Calculated properties

Formula, Case, Functional, Remark, Result
the gas-phase protolysis W(OH)F5 + H2O → W(OH)2F4 + HF, -, transition-state theory with Eckart tunneling on ωB97M-V//ωB97X-D3(BJ), this method missed its lab check on rates, log10(k∞/cm³ molecule⁻¹ s⁻¹) at 100 °C -23.9; log10(k∞/cm³ molecule⁻¹ s⁻¹) at 200 °C -21.9; log10(k∞/cm³ molecule⁻¹ s⁻¹) at 300 °C -20.7; log10(k∞/cm³ molecule⁻¹ s⁻¹) at 400 °C -19.7
the gas-phase protolysis Mo(NH2)F5 + NH3 → Mo(NH2)2F4 + HF, -, transition-state theory with Eckart tunneling on PW6B95-D3(BJ)//ωB97X-D3(BJ), the same calculation in ωB97M-V missed its lab check on rates, log10(k∞/cm³ molecule⁻¹ s⁻¹) at 100 °C -20.2; log10(k∞/cm³ molecule⁻¹ s⁻¹) at 200 °C -19.0; log10(k∞/cm³ molecule⁻¹ s⁻¹) at 300 °C -18.1; log10(k∞/cm³ molecule⁻¹ s⁻¹) at 400 °C -17.5
gas-phase oxidative addition Ru(cymene) + H2S → RuH(cymene)(SH), cymene: p-cymene, transition-state theory with Eckart tunneling on PW6B95-D3(BJ)//ωB97X-D3(BJ) (ωB97X-V for some structures), "the same calculation in ωB97M-V missed its lab check on rates; in ωB97M-V at 300 °C it's limited by collisions, so only an upper bound; needs a change of spin, so may be far slower; overstated, as the saddle lies below the reactants; may be far slower at low pressure", log10(k∞/cm³ molecule⁻¹ s⁻¹) at 100 °C on the triplet surface -9.4; log10(k∞/cm³ molecule⁻¹ s⁻¹) at 200 °C on the triplet surface -9.3; log10(k∞/cm³ molecule⁻¹ s⁻¹) at 300 °C on the triplet surface -9.3; log10(k∞/cm³ molecule⁻¹ s⁻¹) at 400 °C on the triplet surface -9.3
the gas-phase ligand exchange WO2Cl2 + SiH2I2 → WO2ClI + SiH2ClI, -, transition-state theory with Eckart tunneling on CCSD(T)//ωB97X-D3(BJ), "not checked against measurements; its basis overbinds saddles with such heavy atoms, so the barrier is probably too low", log10(k∞/cm³ molecule⁻¹ s⁻¹) at 100 °C -28.0; log10(k∞/cm³ molecule⁻¹ s⁻¹) at 200 °C -25.4; log10(k∞/cm³ molecule⁻¹ s⁻¹) at 300 °C -23.6; log10(k∞/cm³ molecule⁻¹ s⁻¹) at 400 °C -22.4
gas-phase abstraction from Si(CH3)4 by atomic chlorine to form Si(CH2)(CH3)3 and HCl, -, transition-state theory with Eckart tunneling on r²SCAN-D4//ωB97X-D3(BJ), -, log10(k∞/cm³ molecule⁻¹ s⁻¹) at 100 °C -9.4; log10(k∞/cm³ molecule⁻¹ s⁻¹) at 200 °C -9.3; log10(k∞/cm³ molecule⁻¹ s⁻¹) at 300 °C -9.3; log10(k∞/cm³ molecule⁻¹ s⁻¹) at 400 °C -9.2
exchange reaction SiH2I2(g) + AlI3(g) → SiHI3(g) + AlHI2(g), -, transition-state theory with Eckart tunneling on ωB97M-V//ωB97X-D3(BJ), not checked against measurements, log10(k∞/cm³ molecule⁻¹ s⁻¹) at 100 °C -26.4; log10(k∞/cm³ molecule⁻¹ s⁻¹) at 200 °C -24.3; log10(k∞/cm³ molecule⁻¹ s⁻¹) at 300 °C -22.9; log10(k∞/cm³ molecule⁻¹ s⁻¹) at 400 °C -22.0
the gas-phase abstraction Pt(CH3)2(CO)2 + O → Pt(CH2)(CH3)(CO)2 + OH, -, transition-state theory with Eckart tunneling on PW6B95-D3(BJ)//ωB97X-D3(BJ), not checked against measurements, log10(k∞/cm³ molecule⁻¹ s⁻¹) at 100 °C -12.1; log10(k∞/cm³ molecule⁻¹ s⁻¹) at 200 °C -12.0; log10(k∞/cm³ molecule⁻¹ s⁻¹) at 300 °C -12.0; log10(k∞/cm³ molecule⁻¹ s⁻¹) at 400 °C -11.9
protolytic elimination of HCl from PtCl2(CO)2 + H2O2 to form Pt(OOH)Cl(CO)2 in the gas phase, -, transition-state theory with Eckart tunneling on ωB97M-V//ωB97X-D3(BJ), this method missed its lab check on rates, log10(k∞/cm³ molecule⁻¹ s⁻¹) at 100 °C -24.3; log10(k∞/cm³ molecule⁻¹ s⁻¹) at 200 °C -22.3; log10(k∞/cm³ molecule⁻¹ s⁻¹) at 300 °C -21.0; log10(k∞/cm³ molecule⁻¹ s⁻¹) at 400 °C -20.0
gas-phase abstraction from Al(CH3)2Cl by atomic bromine to form Al(CH2)(CH3)Cl and HBr, -, transition-state theory with Eckart tunneling on PBE0-D3(BJ)//ωB97X-D3(BJ), the pair may be trapped as a complex, log10(k∞/cm³ molecule⁻¹ s⁻¹) at 100 °C -15.1; log10(k∞/cm³ molecule⁻¹ s⁻¹) at 200 °C -14.2; log10(k∞/cm³ molecule⁻¹ s⁻¹) at 300 °C -13.6; log10(k∞/cm³ molecule⁻¹ s⁻¹) at 400 °C -13.2
the gas-phase ligand exchange AlH(CH3)2 + SnCl4 → AlH(CH3)Cl + Sn(CH3)Cl3, -, transition-state theory with Eckart tunneling on PBE0-D3(BJ)//ωB97X-D3(BJ), "not checked against measurements; overstated, as the saddle lies below the reactants", log10(k∞/cm³ molecule⁻¹ s⁻¹) at 100 °C -14.6; log10(k∞/cm³ molecule⁻¹ s⁻¹) at 200 °C -14.7; log10(k∞/cm³ molecule⁻¹ s⁻¹) at 300 °C -14.7; log10(k∞/cm³ molecule⁻¹ s⁻¹) at 400 °C -14.6
protolytic elimination of HN(CH3)2 from SiH3N(CH3)2 + CH3SH to form SiH3SCH3 in the gas phase, -, transition-state theory with Eckart tunneling on CCSD(T)//ωB97X-D3(BJ), "the same calculation in ωB97M-V missed its lab check on rates; part of the path wasn't followed, so the barrier may be higher", log10(k∞/cm³ molecule⁻¹ s⁻¹) at 100 °C -24.0; log10(k∞/cm³ molecule⁻¹ s⁻¹) at 200 °C -22.0; log10(k∞/cm³ molecule⁻¹ s⁻¹) at 300 °C -20.7; log10(k∞/cm³ molecule⁻¹ s⁻¹) at 400 °C -19.8
the gas-phase insertion RuOF4 + SiF2 → RuO(SiF3)F3, -, transition-state theory with Eckart tunneling on CCSD(T)//ωB97X-D3(BJ) (ωB97X-V for some structures), "the same calculation in ωB97M-V missed its lab check on rates; overstated, as the saddle lies below the reactants; may be far slower at low pressure; its basis overbinds saddles with such heavy atoms, so the barrier is probably too low", log10(k∞/cm³ molecule⁻¹ s⁻¹) at 100 °C -13.8; log10(k∞/cm³ molecule⁻¹ s⁻¹) at 200 °C -13.8; log10(k∞/cm³ molecule⁻¹ s⁻¹) at 300 °C -13.9; log10(k∞/cm³ molecule⁻¹ s⁻¹) at 400 °C -13.8